Computed values

r2SCAN meta-GGA gives Cl on the Al sublattice at the Σ7 (321)[-111] symmetric tilt GB of CsCl-ordered NiAl (area per solute atom of 0.92 nm²) (remark: not checked against measurements; the solute relaxes over 1 Å off that site) a segregation energy from a substitutional site in bulk NiAl (negative if bound) (most stable site) of -1.68 eV.